Simulation summary

monoclinic ZrO2 (space group P21/c), La on Zr's site next to Ta on Zr's site, charge +1, spin 1/2, about C1 symmetry, nucleus: Zr with 7 O at 2.01 to 2.71 Å, 2.71 Å from the atom with the most spin
functional: PBEsol on HSE06 geometries
remark: not checked against measurements; a lower, rearranged state exists; the sign means little, as η is near 1
⁹¹Zr quadrupole coupling constant C_Q: -25.4 MHz